First-principles data

MEAM (force field) run on tetragonal Ni2 V3 in No. 139, uniaxially strained by +1% along [001] finished: min. optical phonon freq. at Γ (imag. as negative) = 85.74 cm-1
HSE06 hybrid DFT run on tetragonal As1 Cs1 Zn1 in No. 129 finished: calculated lowest direct bandgap = 0.499 eV